Computed values

Pb2Cd4Se3Te3 (space group Cm) was studied in PET-OMat-S (machine-learned potential), where its cell volume per atom equals 35 A^3/atom. the potassium lithium arsenide K2LiAs (space group Cmcm) was studied in PET-MAD-S 1.6 (machine-learned potential), where its cell volume per atom equals 30 A^3/atom. Y2CS (space group R-3m) was studied in optB88-vdW, where its cell volume per atom equals 19 A^3/atom. Within r2SCAN+D3(BJ), SnI3 (space group R-3) is found to have a cell volume per atom of 48 A^3/atom.